First-principles data

- Tl2ZrBr6 (R-3), point defect Cd_Tl, 1/8 substitution: rVV10 substitutional energy 1.44 eV
- Si5C (Cm), point defect Sb_Si (site 3 of 10), 1/30 substitution: r²SCAN substitutional energy 1.73 eV
- BaRh3Ge2 (Imma), point defect Ga_Ge, 1/12 substitution: optPBE-vdW (remark: doubtful: it includes the strain energy of another functional's geometry) substitutional energy 0.08 eV
- AlBNP (Pmc21), point defect O_N, 1/8 substitution: r²SCAN substitutional energy -1.08 eV
- AuIn2 (Fm-3m), point defect Rh_In, 1/16 substitution: MACE-MPA-0 (machine-learned potential) substitutional energy 1.09 eV
- SrHf3N4 (P63/mmc), point defect P_N (6-fold site), 1/24 substitution: r²SCAN substitutional energy 2.88 eV
- SrTa3O6 (R3m), point defect Ba_Sr, 1/5 substitution: r²SCAN substitutional energy 0.09 eV
- Rb2TeO2F4 (I4/m), point defect Cs_Rb, 1/8 substitution: GGA-PBEsol substitutional energy -0.05 eV
- BiRuF6 (R-3), Sn substituting for Ru, 1 in 4: SevenNet-l3i5+D3(BJ) (machine-learned potential) substitutional energy -3.27 eV
- Pb5CdSe3Te3 (P3m1), point defect Sb_Te (site 3 of 3), 1/12 substitution: r²SCAN substitutional energy 1.56 eV
- InGa3Se2S2 (P-3m1), point defect Ge_Ga (next to 1 Ga and 3 Se), 1/18 substitution: r²SCAN+D3(BJ) substitutional energy 2.01 eV
- HgZn2SSe2 (P3m1), point defect Ga_Hg, 1/4 substitution: HSE06 (remark: doubtful: it includes the strain energy of another functional's geometry) substitutional energy 0.07 eV